Computed values

Q: What does r²SCAN+rVV10 give for Ag2 As1 Cu1 S4 in #121?
A: The average volume per atom is 21 Å³ per atom.

Task: estimate the DFT-HSE06 result for Fe3GaO6 in C2/c.
Answer: E_form -1.8 eV atom⁻¹

Q: What does DFT-HSE06 give for Cd1 Na1 P1 in #129?
A: The theoretical band-gap energy is 0.9 eV.

Q: What does r²SCAN+rVV10 give for CuNiFeKrS4 in P1 (remark: the magnetic order is undecided)?
A: The total magnetic moment per atom is 0.1 Bohr magnetons per atom.

Q: What does a learned potential, on a structure that the potential relaxed and DFT didn't give for Al1 O2 Pt3 in #164?
A: The volume of the MLFF-optimized structure without DFT optimization is 11.94 Å³ per atom, the MLFF formation energy E_form of the MLFF-optimised structure without DFT re-optimisation is -1.459 eV atom⁻¹ and the MLIP energy above competing phases (MLIP-relaxed structure, no DFT relaxation) is 71 meV atom⁻¹.

Task: estimate the DFT-r2SCAN result for Al2 As1 Au5 Sr1 in #11.
Answer: E_form -0.5 eV atom⁻¹

Task: estimate the r²SCAN+U result for Fe2 Ga2 O8 V1 in #12.
Answer: total magnetic moment per atom 0.1 Bohr magnetons per atom

Q: What does DFT-r2SCAN give for magnesium metasilicate in #62?
A: The shear elastic modulus is 77 GPa and the Young's modulus of elasticity is 201 GPa.
Experiment gives MgSiO3 (Pnma) a shear modulus of 175 GPa (perovskite, 298 K). Experiment gives MgSiO3 (phase not stated) a Young's modulus of 90 GPa (ceramic).

Task: estimate the DFT-r2SCAN result for Li1 Mn2 Pd3 in #12.
Answer: total magnetic moment per atom 0.0 Bohr magnetons per atom

Q: What does DFT-r2SCAN give for barium hexafluorosilicate in #216?
A: The total magnetic moment per atom is 0.0 Bohr magnetons per atom.

Task: estimate the r²SCAN+rVV10 result for Au1 Ga1 S4 Ti1 in #14.
Answer: density 4.95 g/cm^3, decomposition energy (negative if stable) 12 meV atom⁻¹, cohesive energy 4.38 eV atom⁻¹ and total density of states (TDOS) at EF 0.06 per eV per atom

Task: estimate the DFT-r2SCAN result for Cu2 O5 Pt1 Ru1 in #6.
Answer: average volume per atom 11 Å³ per atom

Task: estimate the r²SCAN+U result for Cr6 La6 O17 in #5.
Answer: density 6.68 g/cm^3 and decomposition energy (negative if stable) 40 meV atom⁻¹

Task: estimate the DFT-r2SCAN result for B4 Fe1 Mn1 in #65.
Answer: largest atom-resolved magnetic moment 3.84 μB, Js 0.00 T, magnitude of the spin polarisation P at the Fermi energy 0.00 % and min(E_non-FM) − EFM -99 meV per magnetic atom

Q: What does DFT-r2SCAN give for Ba4 Ir2 O12 Sn1 in #166?
A: The spin-spiral energy gain over the lowest collinear state is 2.0 meV per magnetic atom, the spin-spiral rotation angle per unit length is 193 ° per nm, the spin-spiral period length 2π/q is 19 Å and the canting angle from collinear alignment of the spin spiral's closest spins that rotate relative to each other is 69 °.

Q: What does r²SCAN+U give for Ca2FeTcO6 in R-3?
A: The E_form is -2.4 eV atom⁻¹.

Task: estimate the DFT-r2SCAN result for MnRu2Se5 in P21.
Answer: average volume per atom 19 Å³ per atom

Task: estimate the DFT-r2SCAN result for ScFeP in Pnma.
Answer: total magnetic moment per atom 0.7 Bohr magnetons per atom

Task: estimate the r²SCAN+rVV10 result for La5Sb4P in I4/m.
Answer: E_form -1.5 eV atom⁻¹

Task: estimate the r²SCAN+U result for Al1 Mn1 O5 Zr1 in #14.
Answer: theoretical band-gap energy 0.5 eV

Task: estimate the r²SCAN+rVV10 result for Bi3 Cu3 Si2 in #162.
Answer: average volume per atom 21 Å³ per atom

Task: estimate the r²SCAN+rVV10 result for Au1 S2 Ti1 in #166.
Answer: E_form -1.1 eV atom⁻¹

Q: What does r²SCAN+U give for O13 Sr5 Ti5 in #2?
A: The bulk modulus is 135 GPa.

Q: What does r²SCAN+U give for Cr1 Mg1 O12 P4 in #15?
A: The shear elastic modulus is 39 GPa and the Young's modulus of elasticity is 98 GPa.